{"formula": "3C-SiC", "case": "(N_{C}–V_{C}) defect complex, 3C polytype, charge -1, Cs symmetry, atom: the defect's N, with 3 Si as neighbours", "xc": "RPBE at r2SCAN's lattice", "single-atom (Einstein) wavenumber (stiffest axis, with all other atoms held) [cm-1]": 696}